Q: What does RPBE//rev-vdW-DF2 give for HF* dissociation to F* and H* on δ-Ni₂Si(100) with Ni termination (indexed with b < a < c)?
A: The activation barrier from the adsorbed reactant is 0.64 eV and the energy of the transition state relative to the gas-phase reactant is 0.58 eV.

Q: What does B2GP-PLYP-D3(BJ)//ωB97X-D3(BJ) give for the gas-phase dissociative ionization e⁻ + MoOCl(NEt2) → MoCl(NEt2) + O⁺ + 2 e⁻ (remark: not checked against measurements; a ground state's spin is unsure)?
A: The thermochemical threshold energy at 0 K is 20.40 eV.

Q: What does RPBE//rev-vdW-DF2 give for the reaction AlH2(iPr-amd)* → AlH(iPr-amd)* + H* on Al/Co-terminated CoAl(110) (iPr-amd: N,N'-diisopropylacetamidinate) (remark: this method puts whole depositions too far uphill)?
A: The reaction energy (each species adsorbed separately) is -0.06 eV.

Task: estimate the HSE06//r2SCAN+rVV10 result for AlN(0001) (initially 0.75 ML NH₂ + 0.25 ML NH₃ filling the Al top sites) with 1.0 Cl atoms per nm² in place of NH₂ (1.00 nm² cell) (remark: the polar slab has an unscreened field).
Answer: highest occupied level of the slab's upper half (relative to vacuum) -6.11 eV and lowest unoccupied level of the slab's upper half (relative to vacuum) -1.03 eV

Task: estimate the DD-PBE0 on HSE06 geometries result for oxygen in an interstitial position neighboring phosphorus at the silicon position (Oᵢ–P_Si) in β-trisilicon tetranitride (charge 0, spin 1/2, about Cs symmetry, nucleus: N with 2 Si at 1.72 Å, with the most spin).
Answer: isotropic ¹⁴N hyperfine coupling a 23.5 MHz, axial ¹⁴N hyperfine coupling b (A∥ = a + 2b) 37.5 MHz, quadrupole coupling eQVzz/h of ¹⁴N 5.26 MHz and net spin on the atom (in its Voronoi cell) 0.789 electrons

Task: estimate the RPA+rSE@PBEsol//r2SCAN+rVV10 result for SiH₄ adsorbed on the chlorine-terminated Si₀.₅Ge₀.₅(100) surface with a (2×1) dimer reconstruction and a single Cl on each dimer atom (coverage 0.82 per nm², intact) (remark: not checked against measurements; one random arrangement of the alloy).
Answer: adsorption energy (negative if bound) -0.14 eV

Task: estimate the r²SCAN result for nitrogen in an interstitial position neighboring hydrogen in an interstitial position (Nᵢ–Hᵢ) in m-hafnium dioxide (in its lowest form at each charge) (remark: not checked against measurements).
Answer: relaxation volume (charge +2, Fermi level at the valence band top) 4.9 Å³, relaxation volume (charge +2, Fermi level at the conduction band bottom) 6.6 Å³, slope of the formation energy with tensile biaxial strain in the (001) plane (charge +2, Fermi level at the valence band top) -120 meV/% and slope of the formation energy with tensile strain under uniaxial stress along [100] (charge +2, Fermi level at the valence band top) -1 meV/%

Task: estimate the r2SCAN+rVV10//rev-vdW-DF2 result for CH₃C(C)CH₂* → CH₂C(C)CH₂* + H* on the Mo/N-terminated β-Mo₂N(001) surface (remark: not checked against measurements).
Answer: reaction energy (each species adsorbed separately) -0.53 eV

Task: estimate the HSE result for O vacancy decorated with 2 F atoms near the amorphous Al₂O₃/amorphous InGaZn₄O₇ interface (0.4 Å into the amorphous Al2O3 from interface 2) (remark: one site in one model; shallow levels aren't counted).
Answer: stable charge across the gap of amorphous InGaZn4O7 0.00 e

Task: estimate the ωB97X-D3(BJ) result for the gas-phase reaction MoOF4 + Si(OCH3)(OSiH3)3 → MoO(CH3O)F3 + SiF(OSiH3)3 (second reactant: a molecular model of a methoxy group; surface modeled: silica).
Answer: Mo-O distance (new bond in the first product) 1.83 Å, Mo-O Mayer bond order (new bond in the first product) 1.08, Hirshfeld charge on the Mo in the first product 1.07 e, Si-F distance (new bond in the second product) 1.58 Å, Si-F Mayer bond order (new bond in the second product) 1.22 and Hirshfeld charge on the Si at the reaction site in the second product 0.63 e

Task: estimate the harmonic transition-state theory on r2SCAN+rVV10//rev-vdW-DF2 result for the surface reaction chd(ads) → cyclo[CH₂CHCHCHCHCH](ads) + H(ads) on Ru(10-15) (chd: 1,3-cyclohexadiene) (remark: the same calculation in rev-vdW-DF2 missed its lab check on barriers).
Answer: log10 of the forward rate constant in s⁻¹ (200 °C) 11.4, log10 of the forward rate constant in s⁻¹ (300 °C) 11.6, log10 of the forward rate constant in s⁻¹ (400 °C) 11.8, log10 of the backward rate constant in s⁻¹ (300 °C, per site at unit coverages) 6.1 and log10 of the reaction probability per collision from the gas (300 °C) 0.0

Task: estimate the RPBE//rev-vdW-DF2 result for an adlayer of SiH3 on Mo(111) (1.2 nm² cell) (remark: lies above a mixture of thinner and denser layers in rev-vdW-DF2).
Answer: mean formation energy per adsorbate (1.7 per nm², against SiH4(g) and H2(g)) -2.14 eV, mean formation energy per adsorbate (2.5 per nm², against SiH4(g) and H2(g)) -2.22 eV, mean formation energy per adsorbate (3.3 per nm², against SiH4(g) and H2(g)) -2.29 eV and mean formation energy per adsorbate (4.2 per nm², against SiH4(g) and H2(g)) -2.30 eV